Computed values

the reaction Ru(tmm)(CO)3* → Ru(CO)3* + tmm* on Ru(0001) precovered with 1.9 tmm per nm² (1.59 nm² cell, tmm: trimethylenemethane) was studied in optB88-vdW//rev-vdW-DF2 (remark: the same calculation in rev-vdW-DF2 missed its lab check on clean surfaces' barriers; DFT didn't follow the whole path; the clean surface's value is doubtful; it binds differently on the clean surface), where its TS energy shift, covered minus clean surface, gas-referenced equals 0.95 eV.
the reaction MoCp(CO)2(NO)* → Mo(CO)2(NO)* + (Cp)* on Mo(110) precovered with 1.7 (Cp) per nm² (1.75 nm² cell) was studied in rev-vdW-DF2 (remark: this method missed its lab check on clean surfaces' barriers; the barrier may be too high, as the path starts above the reactants' lowest state; the clean surface's value is doubtful), where its TS energy shift, covered minus clean surface, gas-referenced equals 0.02 eV.
Within RPBE//rev-vdW-DF2, the reaction Rh(CH2CHCH2)3* → Rh(CH2CHCH2)2* + CH2CHCH2* on Rh(111) precovered with 5.1 H per nm² (1.57 nm² cell) (remark: the clean surface was searched harder than the layer; only an estimate, as no saddle converged; the clean surface's value is doubtful) is found to have a TS energy shift, covered minus clean surface, gas-referenced of -0.40 eV.